hydroxylated α-cristobalite SiO2(101) (single silanols, 4.9 OH/nm²), Si atom (in Cl5Si2; bonded to 2 Cl and Si, and to O of the surface) of the adsorbed product of the step O-H* + Si2Cl6 → O-Si(SiCl3)Cl2* + HCl (SiCl3 = trichlorosilyl), θ = 0.61 nm⁻² by r2SCAN+rVV10 (remark: the product may have lower forms) → distance from Si to its nearest bonded Cl neighbour 2.02 Å, longest Si-Cl bond distance 2.05 Å, bond length d(Si-Si) 2.34 Å, Si(adsorbate)-O(surface) bond distance 1.60 Å, z − z(top heavy atom of the adsorbate-free surface) 1.6 Å